Calculations on monoclinic CaFe2O6Si (Cc, No. 9) with r²SCAN+U yield a mass per unit volume of 3.96 g/cm³.

With r²SCAN+rVV10, we obtain for monoclinic CdLa2O6Pt (P21/c, No. 14) a mass per unit volume of 8.35 g/cm³, a signed distance to the hull of all other phases (positive above) of -30 meV per atom and an energy of cohesion of 5.73 eV/atom.

Calculations on trigonal IIrTe (P-3m1, No. 164) with r²SCAN+rVV10 yield a mass per unit volume of 9.05 g/cm³ and an energy of cohesion of 4.06 eV/atom.

With r2SCAN, we obtain for YbBi2Te4 (I41/amd) a mass per unit volume of 7.50 g/cm³, an energy of cohesion of 2.86 eV/atom and a density of states at the Fermi level of 0.62 per eV per atom.

With r²SCAN+rVV10, we obtain for orthorhombic AgRb2SbTe4 (Fddd, No. 70) a mass per unit volume of 5.09 g/cm³, an energy of cohesion of 2.76 eV/atom and a density of states at the Fermi level of 0.017 per eV per atom.

With r2SCAN, we obtain for filled skutterudite EuFe4P12 a mass per unit volume of 5.25 g/cm³, a signed distance to the hull of all other phases (positive above) of -12 meV per atom, an energy of cohesion of 4.14 eV/atom and a density of states at the Fermi level of 0.22 per eV per atom.

Calculations on triclinic F7InTe (P-1, No. 2) with r²SCAN+rVV10 yield a mass per unit volume of 4.19 g/cm³, a signed distance to the hull of all other phases (positive above) of 38 meV per atom and an energy of cohesion of 3.75 eV/atom.

Calculations on tetragonal BaPb2Rh2 (I4/mmm, No. 139) with r2SCAN yield a mass per unit volume of 9.79 g/cm³, an energy of cohesion of 4.12 eV/atom and a density of states at the Fermi level of 0.30 per eV per atom.

With r2SCAN, we obtain for hexagonal CoN2W (P63/mmc, No. 194) a mass per unit volume of 11.65 g/cm³, a signed distance to the hull of all other phases (positive above) of 0 meV per atom, an energy of cohesion of 5.92 eV/atom and a density of states at the Fermi level of 0.02 per eV per atom.

Calculations on orthorhombic CaCoGe2 (Cmcm, No. 63) with r2SCAN yield a mass per unit volume of 5.59 g/cm³, a signed distance to the hull of all other phases (positive above) of 44 meV per atom, an energy of cohesion of 4.06 eV/atom and a density of states at the Fermi level of 0.55 per eV per atom.

With r2SCAN, we obtain for RbMn2NTe (I4mm) a mass per unit volume of 4.98 g/cm³, a signed distance to the hull of all other phases (positive above) of 298 meV per atom and an energy of cohesion of 3.40 eV/atom.

Calculations on hexagonal MgNiP (P-6m2, No. 187) with r2SCAN yield a mass per unit volume of 4.26 g/cm³, an energy of cohesion of 3.87 eV/atom and a density of states at the Fermi level of 0.37 per eV per atom.

Calculations on tetragonal BiO2Y2 (I4/mmm, No. 139) with PBE yield a mass per unit volume of 6.78 g/cm³, a signed distance to the hull of all other phases (positive above) of -62 meV per atom, an energy of cohesion of 6.12 eV/atom and a density of states at the Fermi level of 0.13 per eV per atom.

Calculations on orthorhombic Mn3O8Si (Cmmm, No. 65) with r2SCAN yield a mass per unit volume of 5.03 g/cm³, a signed distance to the hull of all other phases (positive above) of 48 meV per atom and an energy of cohesion of 5.30 eV/atom.

Calculations on tetragonal CdZr3 (I4/mmm, No. 139) with PBEsol yield a mass per unit volume of 7.54 g/cm³ and a density of states at the Fermi level of 0.58 per eV per atom.

Calculations on tetragonal Co2Si2Th (I4/mmm, No. 139) with r2SCAN yield a mass per unit volume of 8.63 g/cm³, a signed distance to the hull of all other phases (positive above) of -115 meV per atom, an energy of cohesion of 5.67 eV/atom and a density of states at the Fermi level of 0.52 per eV per atom.

Calculations on orthorhombic I2K4P2Pd (Cmcm, No. 63) with r²SCAN+rVV10 yield a mass per unit volume of 3.31 g/cm³, a signed distance to the hull of all other phases (positive above) of 55 meV per atom and an energy of cohesion of 3.06 eV/atom.

Calculations on orthorhombic Ba4I5Sb (Immm, No. 71) with r²SCAN+rVV10 yield a mass per unit volume of 4.54 g/cm³, a signed distance to the hull of all other phases (positive above) of 37 meV per atom and an energy of cohesion of 3.78 eV/atom.

Calculations on tetragonal In5Ni2Sn (P-4m2, No. 115) with r2SCAN yield a mass per unit volume of 7.78 g/cm³, a signed distance to the hull of all other phases (positive above) of 18 meV per atom, an energy of cohesion of 3.21 eV/atom and a density of states at the Fermi level of 0.41 per eV per atom.

With r²SCAN+rVV10, we obtain for CsAuS (Cmcm) a mass per unit volume of 6.21 g/cm³, a signed distance to the hull of all other phases (positive above) of -37 meV per atom and an energy of cohesion of 3.45 eV/atom.

Calculations on hexagonal AlCsF4 (P-62m, No. 189) with r2SCAN yield a mass per unit volume of 4.07 g/cm³, a signed distance to the hull of all other phases (positive above) of -15 meV per atom and an energy of cohesion of 4.95 eV/atom.

Calculations on rhombohedral F6LiRh (R-3, No. 148) with PBE yield a mass per unit volume of 3.40 g/cm³, a signed distance to the hull of all other phases (positive above) of -28 meV per atom, an energy of cohesion of 3.62 eV/atom and a density of states at the Fermi level of 1.05 per eV per atom.

Calculations on hexagonal BrFe2Gd2 (P63/mmc, No. 194) with r²SCAN+rVV10 yield a mass per unit volume of 7.69 g/cm³, a signed distance to the hull of all other phases (positive above) of 6 meV per atom, an energy of cohesion of 4.57 eV/atom and a density of states at the Fermi level of 0.28 per eV per atom.

Calculations on Lu2CI2 (R-3m) with r²SCAN+rVV10 yield a mass per unit volume of 8.15 g/cm³, a signed distance to the hull of all other phases (positive above) of 129 meV per atom and an energy of cohesion of 5.00 eV/atom.